non-crystalline InGaZnO4, O atom (neighbours Ga at 1.88 Å (which has 5 O), Zn at 1.96 Å (3 O), In at 2.07 Å (4 O); 2.64 Å from the defect) at an O vacancy (charge +1; the missing O was bonded to 1 In, 1 Ga and 1 Zn; nearest metals Ga at 1.7 Å, Zn at 2.1 Å, In at 2.2 Å, Zn at 2.8 Å and Zn at 3.0 Å) | LAK on r2SCAN geometries (remark: not checked against measurements; a learned potential made the glass; this form is never the stable one in HSE06) | isotropic ¹⁷O hyperfine constant a_iso -19.7 MHz | oxygen-17 principal hyperfine parameter A of smallest magnitude -9.4 MHz | intermediate-magnitude principal value of the ¹⁷O hyperfine tensor -9.9 MHz | principal ¹⁷O hyperfine coupling constant of largest magnitude -39.7 MHz